crystal	symmetry	case	functional	computed minimum direct energy gap [eV]
Na2ThAs2 (10-11) surface	P-3m1, No. 164	t_film = 13.7 Å	r²SCAN	0.351
Cs3BP2 (110) surface	C2/c, No. 15	t_film = 13.2 Å	PBEsol	1.465
PbAt2	P63mc, No. 186	nanosheet, 2-layer	r²SCAN+rVV10	2.255
CaAlAsO (11-20) surface	P63mc, No. 186	t_film = 9.7 Å	sX-LDA	2.479
Sc2Te3 (100) surface	Fddd, No. 70	t_film = 8.1 Å	HSEsol	1.213
LaCuO3	Pbcm, No. 57	-	vdW-DF3-opt2	1.108
Tl2Cu2GeTe4	Fmm2	(110) surface, 8.3 Å film	HSE06	1.586
MgBeZnTe3	P3m1	(11-20) surface, 10.6 Å film	r²SCAN	2.603